DFT results

At the HSE06 ΔSCF on r2SCAN+rVV10 geometries level, a Si atom (in Br3Si; bonded to 3 Br, and to Si of the surface) of reacted SiBr4 (split into Br3Si (on Si) and Br (on Si)) on bare Si(100) slab with p(2×2) dimer buckling (θ = 0.85 nm⁻²) (remark: its lab check passed, but had no case like this; other products may be lower) shows a Si 2p3/2 binding energy (referenced to the vacuum level of the adsorbate-free surface, calibrated to one measured line) of 107.19 eV and a Si 2p3/2 CLS relative to the substrate component of 2.90 eV.
At the PBEsol ΔSCF on r2SCAN+rVV10 geometries level, a surface Si atom (bonded to 3 O, and to F of the adsorbate; 1.5 Å below the adsorbate-free surface's top heavy atom) beside reacted WF6 (split into F5W (on O) and F (on Si)) on dehydrated amorphous SiO₂ with strained, exposed Si sites and 1.4 free OH/nm² (θ = 0.69 nm⁻²) (remark: its lab check passed, but had no case like this; one small patch, and a learned potential made the glass; the surface is metastable, as it has a lower form; other products may be lower) shows a Si 2p3/2 binding energy (referenced to the vacuum level of the adsorbate-free surface, calibrated to one measured line) of 109.03 eV and a Si 2p3/2 CLS relative to the substrate component of 0.46 eV.
At the PBEsol ΔSCF on r2SCAN+rVV10 geometries level, a surface Si atom (bonded to H, 2 Si and 4 Ti; 0.1 Å above the adsorbate-free surface's top heavy atom) beside reacted SiH2(NHtBu)2 (split into C8H21N2Si (on Si and Ti) and H (on Si)) on pristine C54 TiSi₂(001) (θ = 0.64 nm⁻²) (remark: its lab check passed, but had no case like this; the thin slab distorts; the surface is metastable, as it has a lower form; other products may be lower) shows an E_B(Si 2p3/2) (E_F = 0, calibrated to one experimental line) of 99.45 eV and a Si 2p3/2 CLS relative to the substrate component of 0.30 eV.
At the r2SCAN ΔSCF on r2SCAN+rVV10 geometries level, a surface Si atom (bonded to H, 4 Ni and Si; 0.1 Å above the adsorbate-free surface's top heavy atom; one of 2 alike) beside reacted AsH3 (split into AsH (on Ni and Si) and 2 × H (on Si)) on pristine NiSi(010) in the Pnma setting with b as the smallest lattice parameter (θ = 0.89 nm⁻²) (remark: its lab check passed, but had no case like this; the thin slab distorts; the surface is metastable, as it has a lower form; other products may be lower) shows an E_B(Si 2p3/2) (E_F = 0, calibrated to one experimental line) of 99.13 eV, a Si 2p3/2 CLS relative to the substrate component of -0.44 eV, an initial-state Si 2p3/2 chemical shift referenced to the substrate signal of -0.55 eV and a relaxation contribution to the Si 2p3/2 chemical shift with respect to the substrate peak of 0.11 eV.